DFT results

Compound & Case & Theory & Remark & Shift of the top interface's electron barrier from the stoichiometric interface's [eV] \\
\hline
Pca2_1 Hf$_{0.5}$Zr$_{0.5}$O$_{2}$(001) ferroelectric capacitor with Si-terminated CoSi$_{2}$(001) electrodes under short-circuit boundary conditions & 8 cation planes thick, ordered alloy, fluorite-type CoSi2 strained to fit the film, abrupt single-domain model, polarization counted from cubic fluorite, with 1/2 H added for each outermost cation at its top interface, polarized toward the top interface & LDA on r2SCAN+rVV10 geometries & not checked against measurements; the electrode is strained by up to 5.1% & -0.42 \\
short-circuited Ru/wz-Al$_{0.67}$Sc$_{0.33}$N/Ru heterostructure with all layers (0001)-oriented & 8 cation planes thick, ordered alloy with zigzag chains of the rarer cation, hcp Ru strained to fit the film, abrupt single-domain model, with 2/3 N added for each outermost cation at its top interface, polarized away from the top interface & LDA on r2SCAN+rVV10 geometries & not checked against measurements & 0.87 \\
a shorted capacitor of polar (Pca21) Hf0.5Zr0.5O2 (001) between Ti-ended TiN(111) electrodes & 8 cation planes thick, ordered alloy, rock-salt TiN strained to fit the film, abrupt single-domain model, polarization counted from cubic fluorite, with 1/2 O removed for each outermost cation at its top interface, polarized toward the top interface & RPBE on r2SCAN+rVV10 geometries & not checked against measurements; the film became distorted at an interface; the reference film became distorted at an interface & 0.04 \\
orthorhombic (Pca2_1) HfO$_{2}$(111) ferroelectric capacitor with Ru(0001) electrodes at zero bias & 6 cation planes thick, hcp Ru strained to fit the film, abrupt single-domain model, polarization counted from cubic fluorite, with 1/2 N added for each outermost cation at its top interface, polarized toward the top interface & RPBE on r2SCAN+rVV10 geometries & not checked against measurements & 0.19 \\